crystal	symmetry	system	functional	result
Ga2BSbAs2(11-20)	P3m1	9.7 Å thick	HSEsol	electron affinity (EA) 4.1 eV
SbGa2AlP4	C2	-	GFN1-xTB (tight binding)	average volume per atom 21 A^3/atom